{"compound": "amorphous Ga-Zn-O with Ga:Zn = 1:5", "system": "O atom (bonded to 1 Ga and 2 Zn at 1.85 to 1.98 Å), quenched, defect-free, sample ID 1", "method": "LAK on r2SCAN geometries", "remark": "such values missed their lab check; a learned potential made the glass", "¹⁷O quadrupole coupling C_Q (eQV_zz/h) [MHz]": 4.45}
{"compound": "amorphous In-Ga-Zn-O (In:Ga:Zn = 5:1:6)", "system": "O atom (neighbours In at 2.05 Å (which has 5 O), In at 2.15 Å (5 O), In at 2.31 Å (6 O), In at 2.54 Å (6 O); 2.59 Å from the defect) at an O vacancy (charge +2; the missing O was bonded to 3 In and 1 Zn; nearest metals In at 2.4 Å, In at 2.5 Å, Zn at 2.7 Å, In at 2.9 Å and Zn at 3.1 Å)", "method": "HSE06 on r2SCAN geometries", "remark": "such values missed their lab check; a learned potential made the glass; the sign means little, as η is near 1", "¹⁷O quadrupole coupling C_Q (eQV_zz/h) [MHz]": 3.95, "EFG asymmetry parameter η": 0.91}
{"compound": "amorphous In-Zn-O with In:Zn = 5:1", "system": "O atom (bonded to 4 In; 3.12 Å from the defect) at interstitial H (charge -1; as a hydroxyl; nearest metals In at 2.5 Å, In at 2.6 Å, In at 2.6 Å, In at 2.7 Å and In at 3.0 Å)", "method": "HSE06 on r2SCAN geometries", "remark": "such values missed their lab check; a learned potential made the glass; it may ionize in a larger cell; metals trap two of the electrons, and in HSE06 such forms are almost never as stable as charge +1; includes a lasting rearrangement of the glass", "¹⁷O quadrupole coupling C_Q (eQV_zz/h) [MHz]": 4.06}
{"compound": "amorphous In-Ga-Zn-O (In:Ga:Zn = 4:1:1)", "system": "O atom (bonded to 2 In and 1 Ga; 3.98 Å from the defect) at an O vacancy holding one H (charge -1; as H on metal; the missing O was bonded to 2 In and 1 Ga; nearest metals In at 1.7 Å, In at 1.8 Å, In at 2.1 Å, In at 3.0 Å and In at 3.6 Å)", "method": "r2SCAN meta-GGA", "remark": "such values missed their lab check; a learned potential made the glass; it may ionize in a larger cell; metals trap two of the electrons, and in HSE06 such forms are almost never as stable as charge +1", "¹⁷O quadrupole coupling C_Q (eQV_zz/h) [MHz]": 4.93, "EFG asymmetry parameter η": 0.32}
{"compound": "amorphous In-Ga-Zn oxide (In:Ga:Zn = 2:1:1)", "system": "O atom (of a hydroxyl; neighbours Zn at 2.04 Å (which has 4 O), In at 2.14 Å (6 O), Ga at 2.18 Å (5 O); H at 1.022 Å; 1.02 Å from the defect) at interstitial H (charge +1; as a hydroxyl; nearest metals Zn at 2.4 Å, Ga at 2.5 Å, In at 2.6 Å, In at 2.7 Å and In at 2.7 Å)", "method": "LAK on r2SCAN geometries", "remark": "such values missed their lab check; a learned potential made the glass", "¹⁷O quadrupole coupling C_Q (eQV_zz/h) [MHz]": -3.23, "EFG asymmetry parameter η": 0.26}
{"compound": "amorphous InGaZnO4 of low density (5.53 g/cm³)", "system": "O atom (bonded to 1 In, 1 Ga and 2 Zn at 1.84 to 2.16 Å), defect-free, quenched sample 6", "method": "r2SCAN meta-GGA", "remark": "such values missed their lab check; a learned potential made the glass", "¹⁷O quadrupole coupling C_Q (eQV_zz/h) [MHz]": -3.68, "EFG asymmetry parameter η": 0.40}
{"compound": "amorphous In-Ga-Zn-O (In:Ga:Zn = 3:2:1)", "system": "O atom (bonded to 2 In and 1 Zn; 3.55 Å from the defect) at interstitial H (charge -1; as a hydroxyl; nearest metals Ga at 2.4 Å, In at 2.8 Å, In at 2.9 Å, In at 3.1 Å and Ga at 3.1 Å)", "method": "LAK on r2SCAN geometries", "remark": "such values missed their lab check; a learned potential made the glass; metals trap two of the electrons, and in HSE06 such forms are almost never as stable as charge +1; includes a lasting rearrangement of the glass", "¹⁷O quadrupole coupling C_Q (eQV_zz/h) [MHz]": 3.58}
{"compound": "amorphous In-Ga-Zn oxide (In:Ga:Zn = 5:1:3)", "system": "O atom (bonded to 2 In, 1 Ga and 1 Zn; 2.71 Å from the defect) at an O vacancy holding two H (charge 0; as two H on metals; the missing O was bonded to 2 In and 1 Zn; nearest metals In at 2.1 Å, In at 2.1 Å, Zn at 2.2 Å, In at 3.2 Å and Zn at 3.2 Å)", "method": "LAK on r2SCAN geometries", "remark": "such values missed their lab check; a learned potential made the glass; the sign means little, as η is near 1", "¹⁷O quadrupole coupling C_Q (eQV_zz/h) [MHz]": -1.78}
{"compound": "amorphous In-Ga-Zn-O (In:Ga:Zn = 1:3:2)", "system": "O atom (bonded to 1 In, 1 Ga and 1 Zn; to 1 In, 1 Ga and 2 Zn without the defect; 2.56 Å from the defect) at an O vacancy (charge 0; the missing O was bonded to 2 In, 1 Ga and 1 Zn; nearest metals In at 1.8 Å, In at 1.9 Å, Ga at 2.2 Å, Zn at 2.5 Å and Ga at 3.6 Å)", "method": "r2SCAN meta-GGA", "remark": "such values missed their lab check; a learned potential made the glass", "¹⁷O quadrupole coupling C_Q (eQV_zz/h) [MHz]": 3.43, "EFG asymmetry parameter η": 0.72}
{"compound": "a-Ga2O3", "system": "O atom (neighbours Ga at 1.87 Å (which has 4 O), Ga at 1.89 Å (5 O), Ga at 1.89 Å (4 O); 3.48 Å from the defect) at an O vacancy holding two H (charge 0; as two H on metals; the missing O was bonded to 3 Ga; nearest metals Ga at 1.6 Å, Ga at 1.8 Å, Ga at 2.7 Å, Ga at 2.8 Å and Ga at 3.4 Å)", "method": "HSE06 on r2SCAN geometries", "remark": "such values missed their lab check; a learned potential made the glass", "¹⁷O quadrupole coupling C_Q (eQV_zz/h) [MHz]": 6.67, "EFG asymmetry parameter η": 0.31}
{"compound": "amorphous In-Ga-Zn-O (In:Ga:Zn = 2:1:3)", "system": "O atom (bonded to 2 In, 1 Ga and 1 Zn; to 1 In, 1 Ga and 2 Zn without the defect; 3.37 Å from the defect) at an O vacancy (charge +2; the missing O was bonded to 1 In, 1 Ga and 2 Zn; nearest metals Zn at 1.8 Å, In at 2.1 Å, Zn at 2.5 Å, Ga at 2.7 Å and Zn at 3.1 Å)", "method": "HSE06 on r2SCAN geometries", "remark": "such values missed their lab check; a learned potential made the glass; includes a lasting rearrangement of the glass", "¹⁷O quadrupole coupling C_Q (eQV_zz/h) [MHz]": -3.72}
{"compound": "amorphous In-Ga-Zn-O (In:Ga:Zn = 1:1:2)", "system": "O atom (bonded to 2 In and 2 Zn; 3.11 Å from the defect) at interstitial H (charge +1; as a hydroxyl; nearest metals Zn at 2.5 Å, Zn at 2.6 Å, In at 2.8 Å, Zn at 2.8 Å and Zn at 2.9 Å)", "method": "HSE06 on r2SCAN geometries", "remark": "such values missed their lab check; a learned potential made the glass", "¹⁷O quadrupole coupling C_Q (eQV_zz/h) [MHz]": -2.46}
{"compound": "amorphous In-Ga-Zn-O (In:Ga:Zn = 10:1:1)", "system": "O atom (bonded to 3 In and 1 Zn; 3.55 Å from the defect) at interstitial H (charge -1; as a hydroxyl; nearest metals In at 2.6 Å, In at 2.6 Å, In at 2.6 Å, In at 2.7 Å and In at 3.4 Å)", "method": "LAK on r2SCAN geometries", "remark": "such values missed their lab check; a learned potential made the glass; it may ionize in a larger cell; metals trap two of the electrons, and in HSE06 such forms are almost never as stable as charge +1", "¹⁷O quadrupole coupling C_Q (eQV_zz/h) [MHz]": -1.03}
{"compound": "amorphous In-Ga-O with In:Ga = 1:1", "system": "O atom (bonded to 2 In and 1 Ga; 2.50 Å from the defect) at an O vacancy holding one H (charge -1; as H on metal; the missing O was bonded to 4 In; nearest metals In at 2.1 Å, In at 2.3 Å, In at 2.3 Å, In at 2.6 Å and Ga at 3.1 Å)", "method": "r2SCAN meta-GGA", "remark": "such values missed their lab check; a learned potential made the glass; it may ionize in a larger cell; metals trap two of the electrons, and in HSE06 such forms are almost never as stable as charge +1", "¹⁷O quadrupole coupling C_Q (eQV_zz/h) [MHz]": 4.57, "EFG asymmetry parameter η": 0.23}
{"compound": "amorphous Ga-Zn-O with Ga:Zn = 5:1", "system": "O atom (bonded to 2 Ga and 1 Zn; 3.61 Å from the defect) at interstitial H (charge +1; as a hydroxyl; nearest metals Ga at 2.3 Å, Ga at 2.4 Å, Ga at 2.5 Å, Ga at 2.5 Å and Ga at 3.1 Å)", "method": "r2SCAN meta-GGA", "remark": "such values missed their lab check; a learned potential made the glass", "¹⁷O quadrupole coupling C_Q (eQV_zz/h) [MHz]": 4.87, "EFG asymmetry parameter η": 0.11}
{"compound": "amorphous In-Ga-Zn oxide (In:Ga:Zn = 3:1:1)", "system": "O atom (bonded to 4 In; 2.82 Å from the defect) at an O vacancy (charge 0; the missing O was bonded to 3 In; nearest metals In at 1.9 Å, In at 1.9 Å, In at 2.0 Å, Ga at 3.5 Å and In at 3.8 Å)", "method": "LAK on r2SCAN geometries", "remark": "such values missed their lab check; a learned potential made the glass", "¹⁷O quadrupole coupling C_Q (eQV_zz/h) [MHz]": -3.00}
{"compound": "amorphous In-Ga-O with In:Ga = 1:2", "system": "O atom (bonded to 3 Ga; to 1 In and 3 Ga without the defect; 3.55 Å from the defect) at an O vacancy (charge +2; the missing O was bonded to 1 In and 2 Ga; nearest metals Ga at 1.7 Å, Ga at 1.9 Å, In at 2.2 Å, In at 3.2 Å and Ga at 3.5 Å)", "method": "r2SCAN meta-GGA", "remark": "such values missed their lab check; a learned potential made the glass", "¹⁷O quadrupole coupling C_Q (eQV_zz/h) [MHz]": 4.92, "EFG asymmetry parameter η": 0.55}
{"compound": "amorphous In-Ga-Zn-O (In:Ga:Zn = 1:1:4)", "system": "O atom (bonded to 1 Ga and 3 Zn; 2.86 Å from the defect) at an O vacancy (charge +2; the missing O was bonded to 1 In and 3 Zn; nearest metals Zn at 1.9 Å, Zn at 2.1 Å, In at 2.2 Å, Zn at 2.5 Å and Zn at 3.6 Å)", "method": "HSE06 on r2SCAN geometries", "remark": "such values missed their lab check; a learned potential made the glass; the sign means little, as η is near 1", "¹⁷O quadrupole coupling C_Q (eQV_zz/h) [MHz]": 3.07}
{"compound": "amorphous In-Ga-Zn-O (In:Ga:Zn = 4:2:3)", "system": "O atom (bonded to 1 In, 1 Ga and 1 Zn; 1.50 Å from the defect) at an O vacancy holding two H (charge +2; as one H on metal and a hydroxyl; the missing O was bonded to 2 In and 2 Ga; nearest metals Ga at 1.8 Å, Ga at 2.2 Å, In at 2.4 Å, In at 2.5 Å and Zn at 3.5 Å)", "method": "LAK on r2SCAN geometries", "remark": "such values missed their lab check; a learned potential made the glass", "¹⁷O quadrupole coupling C_Q (eQV_zz/h) [MHz]": 3.66}
{"compound": "amorphous In-Zn-O with In:Zn = 1:2", "system": "O atom (bonded to 2 In and 3 Zn; 3.88 Å from the defect) at interstitial H (charge -1; as a hydroxyl; nearest metals In at 2.6 Å, Zn at 2.7 Å, In at 2.8 Å, Zn at 2.8 Å and Zn at 2.9 Å)", "method": "r2SCAN meta-GGA", "remark": "such values missed their lab check; a learned potential made the glass; metals trap two of the electrons, and in HSE06 such forms are almost never as stable as charge +1; includes a lasting rearrangement of the glass", "¹⁷O quadrupole coupling C_Q (eQV_zz/h) [MHz]": -3.18, "EFG asymmetry parameter η": 0.74}
{"compound": "amorphous In-Ga-Zn-O (In:Ga:Zn = 2:3:1)", "system": "O atom (bonded to 1 Ga and 3 Zn at 1.83 to 2.19 Å), quenched, defect-free, sample ID 2", "method": "HSE06 on r2SCAN geometries", "remark": "such values missed their lab check; a learned potential made the glass; the sign means little, as η is near 1", "¹⁷O quadrupole coupling C_Q (eQV_zz/h) [MHz]": -2.63}
{"compound": "amorphous In-Ga-Zn-O (In:Ga:Zn = 1:4:1)", "system": "O atom (bonded to 2 Ga and 1 Zn at 1.86 to 1.96 Å), quenched, defect-free, sample ID 1", "method": "r2SCAN meta-GGA", "remark": "such values missed their lab check; a learned potential made the glass", "¹⁷O quadrupole coupling C_Q (eQV_zz/h) [MHz]": 6.18, "EFG asymmetry parameter η": 0.42}
{"compound": "amorphous Ga-Zn-O with Ga:Zn = 1:2", "system": "O atom (bonded to 1 Ga and 3 Zn; to 2 Ga and 1 Zn without the defect; 2.66 Å from the defect) at an O vacancy (charge +2; the missing O was bonded to 2 Ga and 2 Zn; nearest metals Zn at 1.6 Å, Zn at 2.1 Å, Ga at 2.4 Å, Ga at 2.9 Å and Zn at 3.1 Å)", "method": "r2SCAN meta-GGA", "remark": "such values missed their lab check; a learned potential made the glass; includes a lasting rearrangement of the glass", "¹⁷O quadrupole coupling C_Q (eQV_zz/h) [MHz]": 2.49, "EFG asymmetry parameter η": 0.41}
{"compound": "amorphous In-Ga-O with In:Ga = 3:1", "system": "O atom (bonded to 3 In and 1 Ga; 3.20 Å from the defect) at an O vacancy (charge +2; the missing O was bonded to 3 In and 1 Ga; nearest metals In at 2.4 Å, In at 2.4 Å, In at 2.7 Å, Ga at 3.0 Å and Ga at 3.5 Å)", "method": "r2SCAN meta-GGA", "remark": "such values missed their lab check; a learned potential made the glass; includes a lasting rearrangement of the glass", "¹⁷O quadrupole coupling C_Q (eQV_zz/h) [MHz]": -2.94, "EFG asymmetry parameter η": 0.68}